Calculated properties

With r2SCAN+rVV10, we obtain for the band of the antisymmetric Al-F stretch of F bonded to two Al (one mode per cell) on a-Al₂O₃ with an areal F density of 7.2 atoms nm⁻² (simulation cell of 1.1 nm²) (remark: such values missed their lab check in r2SCAN+rVV10; one small patch, and a learned potential made the glass; less sure, as it couples to atoms that were held) a harmonic frequency of 579 1/cm.
With r2SCAN+rVV10, we obtain for a loss peak (mostly the B-O stretch of O bonded to B and Si) in the infrared difference spectrum (after less before, reacting groups only, field normal to the surface, 20 cm-1 line width) of the step B-O-H* + Hf(NMe2)4 → B-O-Hf(NMe2)3* + HNMe2 (earlier: BCl3 binds at O-H and loses Cl as HCl, then H2O replaces the grafted group's Cl with OH, releasing HCl (twice)) on α-cristobalite SiO2(101) with 4.9 single silanols per nm² (1.6 nm² cell) (remark: such values missed their lab check in r2SCAN+rVV10; the product may have lower forms) a harmonic frequency of 1428 1/cm.